r2SCAN+rVV10 gives Fe_6 on monolayer h-BN (lowest in energy among the flat-lying isomers) a shortest Fe-Fe distance within the cluster of 2.26 Å, a shortest distance to a surface N atom of 2.04 Å, a net Bader charge on the cluster of 0.88 e, a net Hirshfeld spin moment on the cluster of 18.2 μB and an adhesion energy against the free cluster frozen in this shape (positive if bound) of 1.69 eV.